Hf3Si2 in P4/mbm, Ge substituting for Si, 1 in 12
functional: PBEsol
DOS within ~0.4 eV of EF: 0.651 states/eV per atom

ordered NbW0.5Mo0.5Si4 in No. 35, V_{Nb}^{0} defect (site 1 of 2), 36-atom cell
functional: HSE06
DOS within ~0.4 eV of EF: 0.236 states/eV per atom

RbCaVI6 in No. 149
functional: r2SCAN
DOS within ~0.4 eV of EF: 0.419 states/eV per atom
spin polarization near EF: 93.63 %
highest spin magnetic moment among all atomic sites: 2.080 Bohr magnetons

Sr2MoAlO6 in Fm-3m, neutral O interstitial, 40-atom cell
functional: mBEEF
DOS within ~0.4 eV of EF: 0.175 states/eV per atom
spin polarization near EF: 77.65 %
total spin moment ms of the cell: 2 Bohr magnetons
highest spin magnetic moment among all atomic sites: 0.755 Bohr magnetons

BaNb4O6 in No. 123, B_{O} defect (6-fold site), 1 in 24
functional: r2SCAN+D3(BJ)
DOS within ~0.4 eV of EF: 0.233 states/eV per atom

Ca3Pd2Ag7 in No. 166, Co_{Pd} defect, 16.7% Co
functional: PBEsol
DOS within ~0.4 eV of EF: 0.492 states/eV per atom
spin polarization near EF: -18.07 %
total spin moment ms of the cell: 1.536 Bohr magnetons
highest spin magnetic moment among all atomic sites: 1.655 Bohr magnetons

NbIr8 in No. 139
functional: LDA
DOS within ~0.4 eV of EF: 0.916 states/eV per atom

Cs2RuCl2Br4 in No. 139, V_{Ru}^{0} defect, 36-atom cell
functional: r2SCAN
DOS within ~0.4 eV of EF: 0.403 states/eV per atom
spin polarization near EF: -62.59 %
total spin moment ms of the cell: 6.01 Bohr magnetons
highest spin magnetic moment among all atomic sites: 1.531 Bohr magnetons

Fe3Co5 in No. 99, Mo_{Fe} defect (site 1 of 3), 1 in 12
functional: r2SCAN+rVV10
DOS within ~0.4 eV of EF: 0.700 states/eV per atom
spin polarization near EF: -52.87 %
total spin moment ms of the cell: 69.53 Bohr magnetons
highest spin magnetic moment among all atomic sites: 3.088 Bohr magnetons

PtAuBi6 in No. 12, V_{Au}^{0} defect, 32-atom cell
functional: HSE06
DOS within ~0.4 eV of EF: 0.421 states/eV per atom

delta-Pd2Al3, Si_{Pd} defect, 1 in 18
functional: r2SCAN+SOC
DOS within ~0.4 eV of EF: 0.202 states/eV per atom

Pd6Au5Al in No. 71
functional: LDA
DOS within ~0.4 eV of EF: 0.447 states/eV per atom

Cr4AuGaC2 in No. 187, V_{Cr}^{0} defect (site 2 of 2), 32-atom cell
functional: r2SCAN
remark: doubtful: the cells may be in different spin or electronic states, so their differences needn't come from the stated change
DOS within ~0.4 eV of EF: 0.685 states/eV per atom

CuIn in No. 194, Ge_{In} defect, 1 in 12
functional: HSE06
remark: doubtful: a reported test of magnetic order or of stability may not show what is said of it
DOS within ~0.4 eV of EF: 0.284 states/eV per atom

Ni3CuAl4 in No. 47, Co_{Cu} defect, 1 in 4
functional: LDA (VWN)
DOS within ~0.4 eV of EF: 0.384 states/eV per atom

Fe3Al in No. 225, Ga_{Al} defect, 1 in 8
functional: LDA
DOS within ~0.4 eV of EF: 1.134 states/eV per atom
spin polarization near EF: -21.69 %
total spin moment ms of the cell: 46.52 Bohr magnetons
highest spin magnetic moment among all atomic sites: 2.327 Bohr magnetons

Pt2Ag in No. 143
functional: r2SCAN
DOS within ~0.4 eV of EF: 0.772 states/eV per atom

PtNi2Cu3Al6 in No. 107
functional: HSE06
DOS within ~0.4 eV of EF: 0.201 states/eV per atom
VRH shear modulus G: 66.47 GPa
VRH-averaged elastic modulus E: 173.5 GPa
second-order elastic constant C11: 263.0 GPa
second-order elastic constant C12: 52.60 GPa
second-order elastic constant C13: 127.0 GPa

Z phase (NbCrN), W_{Nb} defect, 1 in 8
functional: r2SCAN
DOS within ~0.4 eV of EF: 0.384 states/eV per atom

IrPdSi in No. 216, H_{i}^{0} defect, 48-atom cell
functional: r2SCAN
DOS within ~0.4 eV of EF: 0.326 states/eV per atom

Zr5AlC2 in No. 187, Pb_{Al} defect, 1 in 4
functional: LDA
DOS within ~0.4 eV of EF: 0.573 states/eV per atom

Hf2NbMn8Al in No. 156, Al_{Mn}^{0} defect (next to 6 Mn), 36-atom cell
functional: PBEsol
DOS within ~0.4 eV of EF: 1.190 states/eV per atom
spin polarization near EF: 0.97 %
total spin moment ms of the cell: 0.804 Bohr magnetons
highest spin magnetic moment among all atomic sites: 0.157 Bohr magnetons

NbW3S7Se in No. 8, Cl_{S} defect (site 4 of 7), 1 in 14
functional: rev-vdW-DF2
DOS within ~0.4 eV of EF: 0.183 states/eV per atom

TiAl3-type TaPd3, Sn_{Pd} defect (site 2 of 2), 1 in 27
functional: HSE12s
DOS within ~0.4 eV of EF: 0.350 states/eV per atom

Au3In4Sb2 in No. 156, Ni_{Au} defect (next to 7 In and 1 Sb), 1 in 12
functional: BEEF-vdW
DOS within ~0.4 eV of EF: 0.366 states/eV per atom

La2Au3GaAl4 in C222, Lu substituting for La, 1 in 6
functional: r2SCAN
DOS within ~0.4 eV of EF: 0.403 states/eV per atom

MnFe2Si in Fm-3m, Ru substituting for Fe, 1 in 16
functional: r2SCAN
remark: doubtful
DOS within ~0.4 eV of EF: 0.577 states/eV per atom
spin polarization near EF: 69.42 %
total spin moment ms of the cell: 24.09 Bohr magnetons
highest spin magnetic moment among all atomic sites: 2.757 Bohr magnetons

KVS2O8 in C2/m
functional: PBEsol
DOS within ~0.4 eV of EF: 0.272 states/eV per atom
spin polarization near EF: 100 %
highest spin magnetic moment among all atomic sites: 1.621 Bohr magnetons

Cu7Ge in No. 225
functional: PBEsol
remark: doubtful
DOS within ~0.4 eV of EF: 0.311 states/eV per atom

Ta2CrCo3 in No. 166, Mn_{Co} defect, 1 in 12
functional: r2SCAN
DOS within ~0.4 eV of EF: 1.125 states/eV per atom

Zr10IrSb5 in C2
functional: r2SCAN+SOC
DOS within ~0.4 eV of EF: 0.726 states/eV per atom

CsCl-type FeSi, Si-site vanadium, 1 in 16
functional: r2SCAN+SOC
remark: doubtful: the average over energy may be far from the value at the Fermi level itself, and can even change the other way
DOS within ~0.4 eV of EF: 0.684 states/eV per atom